We ran r²SCAN+rVV10 on Sb4Te3(10-17) (R-3m, #166) and found that its electron work function is 4.26 eV.
We ran r2SCAN on the (100) surface of Sc12Co6Al (Im-3) and found that its electron work function is 3.15 eV.
When Ta5Ge3B(10-10) (P63/mcm, #193) is calculated with r2SCAN, the electron work function is 4.62 eV.
We ran r2SCAN on Y2GeAs(010) (Cmcm, #63) and found that its electron work function is 3.84 eV.
When the (110) surface of MgSn (P4/mmm) is calculated with r2SCAN, the electron work function is 3.91 eV.
We ran r2SCAN on Rb2Au4Cd5(111) (Fmmm, #69) and found that its electron work function is 3.05 eV.
When the (111) surface of V5Ge3 (I4/mcm) is calculated with r2SCAN, the electron work function is 4.32 eV.
We ran r2SCAN on Co7Al3(510) (C2/m, #12) and found that its electron work function is 4.90 eV.
When the (110) surface of PdAl (P213) is calculated with r2SCAN, the electron work function is 4.61 eV.
When YScO2(02-21) (R-3m, #166) is calculated with r2SCAN, the electron work function is 2.63 eV.
When the (10-13) surface of TiMoN2 (P63/mmc) is calculated with r2SCAN, the electron work function is 3.60 eV.
We ran r2SCAN on Sc5SbSe5(101) (C2/m, #12) and found that its electron work function is 3.66 eV.
We ran r2SCAN on Heusler Cu2TiIn(111) and found that its electron work function is 4.59 eV.
When CaCu5-type LaNi5(30-31) is calculated with r2SCAN, the electron work function is 3.73 eV. In the lab, LaNi5 (phase not stated) shows a work function of 3.47 eV (1200 to 1450 K, thermionic, at maximum emission current, thermionic emission).
We ran r2SCAN on Y5Au2(11-1) (C2/c, #15) and found that its electron work function is 3.01 eV.
We ran r2SCAN on ordered Mg1.5Zn0.5Au(10-12) (P-3m1, #164) and found that its electron work function is 3.99 eV.
When MnGa4(321) (Im-3m, #229) is calculated with r2SCAN, the electron work function is 4.31 eV.
We ran r2SCAN on Sc6TeSe2(11-1) (P21/c, #14) and found that its electron work function is 3.46 eV.
We ran r2SCAN on the (331) surface of Pd2HfIn (Fm-3m) and found that its electron work function is 4.39 eV.
We ran r2SCAN on the (001) surface of Sr4Ta25O40 (P2/m) and found that its electron work function is 4.23 eV.
When MoGeAs(10-1) (C2/m, #12) is calculated with r2SCAN, the electron work function is 4.76 eV.
We ran r2SCAN on Y3InC(210) (Pm-3m, #221) and found that its electron work function is 3.00 eV.
When Sm2CdSb4(111) (P-4m2, #115) is calculated with r2SCAN, the electron work function is 4.34 eV.
We ran LDA on the (210) surface of SrPtZn (Pnma) and found that its electron work function is 3.22 eV.